First-principles data

OsLiO3 (R-3c), (11-20) surface plane, thickness t = 5.1 Å by MACE-MPA-0 (machine-learned potential) → surface energy per unit area 1.18 J m⁻²
MnNb2 (P-3m1), (0001) surface plane, thickness t = 11.4 Å by DFT-PBEsol (remark: doubtful: it includes the strain energy of another functional's geometry) → surface energy per unit area 2.69 J m⁻²
NbW2 (Fmmm), (100) surface, 6.4 Å film by DFT (r2SCAN) (remark: doubtful: it includes the strain energy of another functional's geometry) → surface energy per unit area 3.76 J m⁻²
Na2Te (Pnma), (010) surface plane, thickness t = 9.6 Å by DFT (r2SCAN) (remark: doubtful: it includes the strain energy of another functional's geometry) → surface energy per unit area 0.35 J m⁻²
In2CS (P3m1), (11-20) surface plane, thickness t = 5.7 Å by PET-MAD-S 1.6+D3(BJ) (machine-learned potential) → surface energy per unit area 1.07 J m⁻²
elpasolite AlNaK2F6, (110) surface plane, thickness t = 8.6 Å by DFT-PBEsol → surface energy per unit area 0.51 J m⁻²
Cr2Nb2CN (P21/m), (010) surface plane, thickness t = 7.6 Å by MACE-MPA-0 (machine-learned potential) → surface energy per unit area 2.61 J m⁻²
InS (Pnnm), (010) surface plane, thickness t = 21.4 Å by MACE-MPA-0 (machine-learned potential) → surface energy per unit area 0.64 J m⁻²
SnS2 (Fd-3m), (001) surface, 7.9 Å film by DFT (r2SCAN) → surface energy per unit area 0.39 J m⁻²
SiGe2N4 (P21/m), (010) surface plane, thickness t = 7.6 Å by MACE-MPA-0 (machine-learned potential) → surface energy per unit area 2.01 J m⁻²
SrCdF4 (R-3m), (11-20) surface, 4.0 Å film by DFT-PBEsol → surface energy per unit area 0.43 J m⁻²
rock-salt ZrN (Fm-3m), (001) surface, 6.8 Å film by DFT-PBE (remark: doubtful: it includes the strain energy of another functional's geometry) → surface energy per unit area 1.31 J m⁻²